Within r2SCAN, zinc blende AlN with Mg on 6.25% of the cation sites and W on 2.08% of the cation sites (stress-free, one quasi-random Al44Mg3WN48 cell) (remark: not checked against measurements) is found to have a lattice parameter a of 4.399 angstrom.
An In atom (bonded to 5 O at 2.06 to 2.30 Å) in amorphous In-Zn-O with In:Zn = 1:3 (defect-free, quenched sample 5) was studied in r2SCAN (remark: such values missed their lab check, which had only other elements; a learned potential made the glass), where its ¹¹⁵In quadrupole coupling C_Q (eQV_zz/h) equals -257 MHz and its η (EFG) equals 0.72.